* (015) SnAcGe surface (Imma): DFT-r2SCAN work function Φ 3.56 eV
* (211) ZrSb$_{2}$ surface (I4/mcm): DFT-PBEsol work function Φ 4.69 eV
* (150) ThSi surface (Cmcm): r²SCAN+rVV10 work function Φ 3.14 eV
* Co3B (Pnma), (021) surface: DFT-r2SCAN work function Φ 4.75 eV
* Hf2TaSi2 (P4/mbm), (210) surface: DFT-PBEsol work function Φ 4.15 eV
* (11$\bar{1}$) Bi$_{2}$Rh surface (P2$_{1}$/c): r²SCAN+rVV10 work function Φ 4.07 eV
* (010) PbCu$_{2}$La$_{2}$ surface (Cmmm): DFT-r2SCAN work function Φ 4.18 eV
* (10$\bar{1}$) AlPt$_{2}$NiFe$_{2}$ surface (P2/m): DFT-r2SCAN work function Φ 4.45 eV
* (120) ZnNi$_{2}$Li$_{3}$As$_{3}$ surface (Amm2), nonmagnetic calculation: r²SCAN+rVV10 work function Φ 3.70 eV
* (021) Mn$_{3}$B surface (Cmcm): DFT-r2SCAN work function Φ 4.03 eV
* (331) Be$_{2}$CuIr surface (Fm$\bar{3}$m): DFT-r2SCAN work function Φ 4.92 eV
* (331) L21 MnCo$_{2}$Ge surface: DFT-r2SCAN work function Φ 4.28 eV